We ran rev-vdW-DF2 on F on S's site in free-standing monolayer 2H-WS2 (remark: not checked against measurements) and found that its formation energy when neutral (from F2 gas and α-S) is -0.06 eV. When carbon atom replacing sulfur in a free-standing GaS monolayer is calculated with r2SCAN+rVV10 (remark: a lower bound, as the guest's own compounds aren't counted; not checked against measurements), the formation energy when neutral (Ga-rich, with C from graphite) is 2.99 eV and the formation energy when neutral (S-rich, with C from graphite) is 4.45 eV. When a vacancy of Mo beside an adatom of H in free-standing monolayer 2H-MoTe₂ is calculated with r2SCAN+rVV10 (remark: the same atoms are lower as another defect; a lower bound, as the guest's own compounds aren't counted; not checked against measurements), the formation energy when neutral (Mo-rich, with H from H2 gas) is 3.93 eV and the formation energy when neutral (Te-rich, with H from H2 gas) is 3.27 eV. We ran r2SCAN+rVV10 on Si interstitial within a freestanding 2H-MoS₂ monolayer (remark: the same atoms are lower as another defect; not checked against measurements) and found that its formation energy when neutral (from diamond-structure Si) is 4.18 eV.